DFT results

Q: What does RPBE at r2SCAN's lattice give for the nitrogen–nitrogen complex (N(O)–N(O)) in InGaZnO₄ (IGZO) [P2/m] (C1-symmetry configuration with q = -1, row-wise Ga–Zn order)?
A: The average N–Ga bond length (2 bonds) for the defect N atom closer to its nearest Ga is 1.893 Å and the ⟨d(N–Ga)⟩ (2 neighbors, defect N with the larger minimum N–Ga distance) is 1.894 Å.